Relaxed structures from a DFT study of Sn on Cd's site at the Te core of the 30° Shockley partial in CdTe (F-43m)

They can include metastable forms and reference structures, such as a clean host or a free molecule. Learned potentials proposed many of the starting structures, and made any amorphous part.

The defect in the perfect supercell (Cd287SnTe288), relaxed in r2SCAN:
576
Lattice="24.0947 -22.7167 0 24.0947 22.7167 0 0 0 18.5481" pbc="T T T"
Te 24.095 -19.879 -0.002
Cd 26.773 -18.936 -0.002
Te 18.743 -16.084 -0.001
Te 26.767 -16.097 -0.002
Cd 29.445 -15.157 -0.002
Cd 21.422 -15.143 -0.002
Te 13.386 -12.303 -0.001
Te 21.418 -12.304 -0.002
Cd 16.064 -11.357 -0.002
Cd 24.095 -11.359 -0.002
Te 16.063 -8.518 -0.002
Te 32.02 -8.549 0.012
Cd 10.709 -7.572 -0.002
Cd 18.739 -7.572 -0.002
Te 10.71 -4.732 -0.002
Te 42.849 -4.724 0.008
Te 5.356 -0.948 -0.002
Te 37.474 -0.837 0.012
Cd 8.033 -0.003 -0.002
Te 8.032 2.837 -0.002
Cd 42.845 3.795 -0.002
Te 26.773 6.625 -0.001
Te 34.803 6.631 -0.002
Cd 21.417 7.57 -0.002
Cd 29.449 7.572 -0.002
Cd 37.481 7.575 -0.001
Te 13.383 10.395 0.008
Te 21.421 10.41 -0.001
Te 29.449 10.412 -0.001
Cd 24.096 11.36 -0.001
Cd 32.125 11.36 -0.001
Te 32.127 14.199 -0.001
Te 16.154 14.133 0.055
Cd 22.757 -18.933 2.318
Te 22.755 -16.094 2.317
Te 30.79 -16.092 2.317
Cd 17.403 -15.142 2.318
Cd 25.432 -15.148 2.318
Te 17.402 -12.303 2.317
Te 25.43 -12.309 2.317
Te 33.469 -12.306 2.317
Cd 12.047 -11.357 2.317
Cd 20.079 -11.358 2.317
Cd 28.108 -11.364 2.319
Cd 36.143 -11.347 2.323
Te 12.047 -8.518 2.317
Te 20.078 -8.519 2.317
Te 28.085 -8.524 2.325
Te 36.167 -8.508 2.276
Cd 14.724 -7.572 2.317
Cd 22.754 -7.572 2.317
Te 38.817 -4.76 2.276
Te 6.695 -4.733 2.317
Te 14.726 -4.733 2.317
Te 22.757 -4.733 2.317
Te 30.796 -4.729 2.31
Cd 9.371 -3.787 2.317
Cd 17.403 -3.786 2.316
Cd 25.434 -3.786 2.316
Cd 33.482 -3.798 2.294
Cd 41.486 -3.79 2.323
Te 33.464 -0.955 2.31
Te 1.342 -0.948 2.317
Te 9.372 -0.947 2.317
Te 17.403 -0.947 2.316
Te 25.434 -0.947 2.315
Te 41.499 -0.95 2.317
Cd 4.019 -0.001 2.317
Cd 12.049 -0.002 2.317
Cd 20.08 0 2.316
Cd 28.11 0.001 2.313
Cd 44.179 -0.003 2.317
Te 4.018 2.839 2.317
Te 12.049 2.838 2.317
Te 20.08 2.839 2.316
Te 28.111 2.84 2.316
Te 44.175 2.837 2.317
Te 36.138 2.865 2.325
Cd 6.696 3.784 2.317
Cd 14.728 3.781 2.318
Cd 22.757 3.786 2.316
Cd 30.788 3.787 2.317
Cd 38.823 3.791 2.319
Te 14.73 6.62 2.319
Te 22.756 6.625 2.317
Te 30.788 6.626 2.317
Te 38.82 6.63 2.318
Cd 9.375 7.568 2.317
Cd 17.41 7.562 2.324
Cd 25.433 7.573 2.317
Cd 33.464 7.575 2.317
Te 17.408 10.402 2.323
Te 25.434 10.412 2.318
Te 33.464 10.414 2.317
Cd 20.086 11.353 2.317
Cd 28.111 11.358 2.317
Te 20.09 14.195 2.323
Te 28.111 14.198 2.316
Cd 22.769 15.14 2.324
Cd 30.787 15.145 2.317
Te 22.763 17.981 2.319
Cd 25.44 18.929 2.318
Cd 30.75 -7.564 2.356
Cd 38.922 -7.645 2.434
Cd 36.121 0.033 2.356
Te 24.096 -19.879 4.636
Cd 26.774 -18.932 4.636
Te 18.74 -16.092 4.636
Te 26.773 -16.092 4.636
Cd 21.418 -15.146 4.636
Cd 29.451 -15.147 4.636
Te 13.386 -12.303 4.636
Te 21.416 -12.307 4.636
Te 29.45 -12.307 4.636
Cd 16.063 -11.357 4.636
Cd 24.093 -11.361 4.636
Cd 32.127 -11.363 4.636
Te 16.063 -8.518 4.635
Te 24.085 -8.521 4.639
Te 32.139 -8.521 4.634
Cd 10.707 -7.572 4.636
Cd 18.739 -7.572 4.635
Cd 26.758 -7.572 4.646
Cd 34.822 -7.579 4.61
Te 10.71 -4.733 4.636
Te 18.741 -4.733 4.635
Te 26.776 -4.732 4.633
Te 34.812 -4.739 4.62
Te 42.837 -4.733 4.635
Cd 5.357 -3.786 4.636
Cd 13.387 -3.787 4.635
Cd 21.418 -3.785 4.635
Cd 29.454 -3.784 4.631
Cd 37.493 -3.801 4.61
Te 37.487 -0.957 4.634
Te 5.357 -0.947 4.636
Te 13.388 -0.947 4.636
Te 21.418 -0.946 4.635
Te 29.448 -0.946 4.633
Te 45.514 -0.948 4.637
Cd 0.003 -0.002 4.636
Cd 8.034 -0.001 4.636
Cd 16.065 -0.002 4.635
Cd 24.095 0.001 4.633
Cd 32.126 -0.005 4.631
Cd 40.162 0.001 4.636
Te 8.034 2.839 4.636
Te 16.066 2.837 4.637
Te 24.095 2.839 4.635
Te 32.127 2.836 4.633
Te 40.159 2.839 4.636
Cd 10.712 3.784 4.635
Cd 18.744 3.781 4.637
Cd 26.771 3.787 4.634
Cd 34.798 3.799 4.646
Cd 42.837 3.785 4.636
Te 10.711 6.625 4.636
Te 18.745 6.619 4.643
Te 26.771 6.626 4.636
Te 34.801 6.635 4.639
Cd 13.389 7.569 4.634
Cd 21.421 7.57 4.638
Cd 29.448 7.573 4.635
Cd 37.481 7.575 4.637
Te 13.387 10.41 4.635
Te 21.42 10.41 4.639
Te 29.449 10.412 4.636
Cd 16.072 11.328 4.648
Cd 24.097 11.356 4.638
Cd 32.125 11.36 4.636
Te 24.102 14.196 4.644
Te 32.125 14.199 4.636
Cd 18.772 15.146 4.648
Cd 26.778 15.143 4.638
Te 26.776 17.983 4.637
Cd 21.422 18.929 4.634
Te 16.102 14.171 4.751
Te 36.143 -8.523 6.941
Te 30.793 -4.735 6.947
Te 38.824 -4.731 6.941
Cd 33.473 -3.792 6.943
Te 33.469 -0.951 6.947
Cd 22.758 -18.932 6.955
Te 22.758 -16.092 6.954
Te 30.79 -16.092 6.954
Cd 17.402 -15.146 6.954
Cd 25.435 -15.146 6.954
Te 17.401 -12.306 6.954
Te 25.434 -12.306 6.954
Te 33.47 -12.305 6.953
Cd 12.047 -11.357 6.954
Cd 20.078 -11.36 6.954
Cd 28.111 -11.359 6.955
Te 12.047 -8.518 6.954
Te 20.074 -8.521 6.955
Te 28.117 -8.519 6.952
Cd 14.724 -7.571 6.954
Cd 22.749 -7.572 6.956
Cd 30.798 -7.575 6.955
Cd 38.811 -7.567 7.039
Te 6.696 -4.732 6.954
Te 14.726 -4.732 6.954
Te 22.757 -4.733 6.952
Cd 9.372 -3.786 6.954
Cd 17.403 -3.787 6.954
Cd 25.434 -3.785 6.95
Cd 41.506 -3.793 6.962
Te 41.499 -0.951 6.953
Te 1.341 -0.948 6.954
Te 9.372 -0.946 6.954
Te 17.404 -0.948 6.953
Te 25.433 -0.946 6.952
Cd 4.018 -0.001 6.954
Cd 12.05 0 6.954
Cd 20.08 0.001 6.955
Cd 28.109 0.001 6.952
Cd 36.148 -0.009 6.955
Cd 44.175 -0.002 6.956
Te 4.018 2.839 6.954
Te 12.05 2.839 6.954
Te 20.08 2.84 6.959
Te 28.11 2.84 6.952
Te 36.144 2.833 6.952
Te 44.175 2.838 6.954
Cd 6.695 3.785 6.954
Cd 14.727 3.787 6.954
Cd 22.757 3.786 6.954
Cd 30.787 3.785 6.951
Cd 38.819 3.785 6.955
Te 14.727 6.626 6.954
Te 22.757 6.625 6.957
Te 30.787 6.625 6.953
Te 38.819 6.625 6.954
Cd 9.373 7.571 6.956
Cd 17.408 7.562 6.965
Cd 25.433 7.572 6.956
Cd 33.461 7.579 6.957
Te 17.41 10.4 6.969
Te 25.434 10.412 6.958
Te 33.464 10.417 6.955
Cd 12.057 11.352 6.962
Cd 20.085 11.354 6.96
Cd 28.111 11.358 6.956
Te 20.093 14.194 6.969
Te 28.11 14.198 6.96
Cd 22.768 15.142 6.965
Cd 30.787 15.145 6.956
Te 22.758 17.982 6.954
Cd 25.434 18.929 6.955
Te 24.096 -19.879 9.273
Cd 26.773 -18.932 9.273
Te 18.741 -16.093 9.272
Te 26.774 -16.092 9.272
Cd 21.418 -15.146 9.272
Cd 29.451 -15.146 9.273
Te 13.385 -12.305 9.272
Te 21.418 -12.306 9.272
Te 29.451 -12.306 9.271
Cd 16.062 -11.359 9.272
Cd 24.094 -11.36 9.272
Cd 32.129 -11.359 9.271
Te 16.061 -8.519 9.272
Te 24.094 -8.52 9.27
Te 32.134 -8.52 9.273
Cd 10.71 -7.571 9.272
Cd 18.737 -7.572 9.273
Cd 26.771 -7.573 9.267
Cd 34.817 -7.579 9.269
Te 10.711 -4.732 9.273
Te 18.742 -4.733 9.272
Te 26.773 -4.734 9.268
Te 34.809 -4.737 9.262
Te 42.835 -4.739 9.28
Cd 5.356 -3.787 9.272
Cd 13.388 -3.785 9.273
Cd 21.419 -3.787 9.271
Cd 29.45 -3.787 9.264
Cd 37.492 -3.797 9.269
Te 37.484 -0.954 9.273
Te 45.514 -0.95 9.273
Te 5.356 -0.947 9.273
Te 13.389 -0.946 9.272
Te 21.419 -0.948 9.272
Te 29.451 -0.948 9.268
Cd 0.001 -0.003 9.273
Cd 8.033 0 9.273
Cd 16.066 0 9.271
Cd 24.095 0 9.271
Cd 32.127 0 9.264
Cd 40.16 -0.003 9.271
Te 8.034 2.839 9.273
Te 16.067 2.838 9.271
Te 24.096 2.839 9.273
Te 32.127 2.839 9.268
Te 40.159 2.838 9.272
Cd 10.712 3.787 9.273
Cd 18.742 3.791 9.277
Cd 26.772 3.786 9.272
Cd 34.803 3.787 9.267
Cd 42.837 3.784 9.273
Te 10.713 6.626 9.273
Te 18.739 6.629 9.289
Te 26.773 6.625 9.273
Te 34.803 6.627 9.271
Cd 13.39 7.578 9.273
Cd 21.417 7.572 9.276
Cd 29.449 7.572 9.272
Cd 37.48 7.573 9.272
Te 13.392 10.415 9.28
Te 21.421 10.41 9.279
Te 29.45 10.411 9.274
Cd 16.076 11.36 9.286
Cd 24.095 11.359 9.276
Cd 32.124 11.362 9.274
Te 16.066 14.196 9.334
Te 24.091 14.198 9.29
Te 32.128 14.2 9.273
Cd 18.743 15.132 9.286
Cd 26.768 15.142 9.278
Te 26.775 17.982 9.272
Cd 21.414 18.925 9.273
Cd 22.757 -18.933 11.591
Te 22.756 -16.093 11.591
Te 30.791 -16.092 11.591
Cd 17.402 -15.144 11.59
Cd 25.434 -15.147 11.59
Te 17.401 -12.305 11.59
Te 25.433 -12.307 11.59
Te 33.468 -12.307 11.588
Cd 12.047 -11.357 11.591
Cd 20.079 -11.359 11.59
Cd 28.11 -11.362 11.589
Cd 36.142 -11.353 11.604
Te 12.047 -8.518 11.591
Te 20.077 -8.52 11.589
Te 28.105 -8.522 11.587
Te 36.186 -8.516 11.568
Cd 14.724 -7.572 11.591
Cd 22.753 -7.572 11.587
Cd 30.78 -7.576 11.583
Te 38.831 -4.775 11.568
Te 6.695 -4.732 11.591
Te 14.726 -4.733 11.591
Te 22.758 -4.733 11.589
Te 30.786 -4.735 11.583
Cd 9.372 -3.786 11.591
Cd 17.403 -3.786 11.59
Cd 25.435 -3.787 11.588
Cd 33.46 -3.783 11.57
Cd 41.491 -3.788 11.604
Te 1.341 -0.949 11.591
Te 9.373 -0.946 11.59
Te 17.404 -0.947 11.59
Te 25.435 -0.948 11.589
Te 33.467 -0.944 11.583
Te 41.499 -0.948 11.589
Cd 4.017 -0.001 11.591
Cd 12.05 0.001 11.591
Cd 20.081 -0.002 11.59
Cd 28.112 -0.001 11.587
Cd 36.143 0.009 11.583
Cd 44.178 -0.004 11.592
Te 4.018 2.838 11.591
Te 12.051 2.84 11.591
Te 20.082 2.836 11.591
Te 28.112 2.838 11.589
Te 36.142 2.846 11.587
Te 44.175 2.837 11.591
Cd 6.695 3.785 11.591
Cd 14.729 3.785 11.589
Cd 22.757 3.787 11.592
Cd 30.788 3.785 11.588
Cd 38.822 3.787 11.589
Te 14.73 6.623 11.587
Te 22.758 6.625 11.593
Te 30.788 6.624 11.59
Te 38.82 6.627 11.59
Cd 9.375 7.57 11.592
Cd 17.398 7.596 11.606
Cd 25.434 7.572 11.592
Cd 33.463 7.575 11.588
Te 17.394 10.431 11.617
Te 25.435 10.41 11.594
Te 33.465 10.414 11.59
Cd 20.072 11.364 11.59
Cd 28.11 11.357 11.592
Te 20.058 14.199 11.617
Te 28.114 14.197 11.592
Cd 22.733 15.14 11.606
Cd 30.789 15.146 11.592
Te 22.761 17.98 11.587
Cd 25.436 18.927 11.59
Cd 38.925 -7.647 11.752
Cd 34.791 -7.555 13.822
Cd 37.461 -3.78 13.822
Te 24.096 -19.881 13.908
Cd 26.773 -18.934 13.909
Te 18.74 -16.091 13.909
Te 26.772 -16.094 13.908
Cd 21.418 -15.145 13.908
Cd 29.449 -15.148 13.908
Te 13.386 -12.303 13.909
Te 21.416 -12.306 13.909
Te 29.449 -12.308 13.908
Cd 16.064 -11.357 13.909
Cd 24.093 -11.361 13.908
Cd 32.127 -11.364 13.903
Te 16.063 -8.518 13.909
Te 24.088 -8.521 13.907
Te 32.12 -8.522 13.901
Cd 10.709 -7.572 13.91
Cd 18.74 -7.572 13.908
Cd 26.762 -7.572 13.901
Te 42.848 -4.776 13.89
Te 10.71 -4.732 13.909
Te 18.742 -4.733 13.909
Te 26.774 -4.733 13.906
Te 34.791 -4.723 13.899
Cd 5.356 -3.786 13.909
Cd 13.387 -3.786 13.909
Cd 21.419 -3.786 13.908
Cd 29.451 -3.786 13.902
Te 45.513 -0.956 13.909
Te 5.357 -0.947 13.909
Te 13.388 -0.947 13.909
Te 21.419 -0.948 13.909
Te 29.45 -0.947 13.906
Te 37.481 -0.94 13.901
Cd 8.034 0 13.909
Cd 16.065 -0.001 13.909
Cd 24.096 0 13.908
Cd 32.127 -0.002 13.902
Cd 40.163 0.001 13.903
Te 8.036 2.839 13.908
Te 16.065 2.838 13.909
Te 24.096 2.838 13.909
Te 32.127 2.838 13.907
Te 40.159 2.841 13.909
Cd 10.713 3.789 13.909
Cd 18.743 3.784 13.908
Cd 26.773 3.786 13.908
Cd 34.8 3.797 13.902
Cd 42.837 3.787 13.908
Te 10.718 6.628 13.909
Te 18.745 6.622 13.908
Te 26.773 6.625 13.91
Te 34.803 6.634 13.907
Cd 13.398 7.581 13.903
Cd 21.419 7.579 13.91
Cd 29.449 7.572 13.909
Cd 37.481 7.575 13.908
Te 13.431 10.414 13.89
Te 21.413 10.415 13.912
Te 29.45 10.411 13.91
Cd 24.089 11.355 13.91
Cd 32.126 11.36 13.909
Cd 16.079 11.546 13.891
Te 24.1 14.195 13.909
Te 32.127 14.199 13.91
Cd 18.569 15.066 13.891
Cd 26.774 15.143 13.909
Te 26.775 17.983 13.909
Cd 21.413 18.917 13.903
Cd 24.094 22.711 13.909
Te 15.909 14.307 14.199
Cd 22.762 -18.93 16.226
Te 22.757 -16.091 16.227
Te 30.784 -16.098 16.227
Cd 17.403 -15.142 16.227
Cd 25.434 -15.147 16.226
Te 17.402 -12.303 16.228
Te 25.43 -12.307 16.227
Te 33.462 -12.316 16.224
Cd 12.048 -11.357 16.228
Cd 20.079 -11.358 16.227
Cd 28.107 -11.363 16.225
Te 36.058 -8.582 16.173
Te 12.048 -8.518 16.228
Te 20.077 -8.519 16.227
Te 28.095 -8.522 16.221
Cd 14.725 -7.572 16.228
Cd 22.753 -7.573 16.227
Cd 30.766 -7.568 16.203
Te 6.695 -4.733 16.228
Te 14.726 -4.732 16.228
Te 22.758 -4.733 16.227
Te 30.79 -4.732 16.224
Te 38.851 -4.632 16.174
Cd 9.372 -3.786 16.228
Cd 17.403 -3.786 16.227
Cd 25.434 -3.786 16.224
Cd 33.469 -3.789 16.238
Cd 41.583 -3.781 16.205
Te 1.34 -0.949 16.227
Te 9.372 -0.947 16.228
Te 17.404 -0.947 16.227
Te 25.435 -0.947 16.226
Te 33.465 -0.949 16.224
Te 41.505 -0.941 16.224
Cd 4.017 -0.003 16.227
Cd 12.049 -0.001 16.227
Cd 20.081 0 16.227
Cd 28.111 0 16.226
Cd 36.131 0.02 16.203
Cd 44.183 0.007 16.224
Te 4.016 2.836 16.227
Te 12.05 2.838 16.227
Te 20.08 2.839 16.228
Te 28.112 2.839 16.227
Te 44.178 2.845 16.227
Te 36.14 2.856 16.221
Cd 6.694 3.779 16.226
Cd 14.727 3.786 16.227
Cd 22.757 3.787 16.227
Cd 30.788 3.787 16.225
Cd 38.822 3.792 16.225
Te 14.729 6.624 16.224
Te 22.757 6.625 16.228
Te 30.788 6.626 16.228
Te 38.82 6.63 16.227
Cd 9.367 7.561 16.224
Cd 17.405 7.58 16.22
Cd 25.433 7.573 16.229
Cd 33.464 7.576 16.227
Te 17.4 10.413 16.184
Te 25.433 10.411 16.228
Te 33.465 10.415 16.228
Cd 12.072 11.275 16.205
Cd 20.072 11.363 16.238
Cd 28.11 11.358 16.228
Te 20.077 14.199 16.184
Te 28.111 14.197 16.229
Cd 22.75 15.138 16.22
Cd 30.787 15.144 16.229
Te 22.759 17.98 16.224
Cd 25.434 18.927 16.227
Sn 37.942 -6.952 17.757
Te 29.437 -12.318 18.545
Cd 32.119 -11.392 18.545
Te 24.091 -8.52 18.546
Cd 26.767 -7.572 18.544
Cd 34.663 -7.644 18.512
Te 34.84 -4.758 18.528
Te 18.742 -4.733 18.546
Te 26.772 -4.733 18.544
Cd 5.356 -3.788 18.546
Cd 13.387 -3.786 18.546
Cd 21.419 -3.786 18.545
Cd 29.447 -3.787 18.542
Cd 37.501 -3.63 18.512
Te 13.388 -0.947 18.546
Te 21.419 -0.947 18.546
Te 29.451 -0.948 18.544
Te 45.516 -0.945 18.545
Cd 0.005 -0.001 18.546
Cd 16.065 0 18.545
Cd 24.095 0 18.545
Cd 32.127 0.003 18.542
Cd 40.187 0.019 18.545
Te 16.065 2.838 18.545
Te 24.096 2.839 18.546
Te 32.127 2.841 18.545
Te 40.166 2.855 18.546
Cd 10.71 3.781 18.546
Cd 18.741 3.789 18.545
Cd 26.772 3.786 18.545
Cd 34.801 3.792 18.544
Te 10.708 6.62 18.545
Te 18.739 6.628 18.543
Cd 13.389 7.553 18.546
Cd 16.076 11.273 18.519
Te 24.092 14.199 18.544
Cd 26.769 15.142 18.546
Cd 18.825 15.161 18.52
Te 26.774 17.982 18.546
Cd 21.436 18.933 18.546
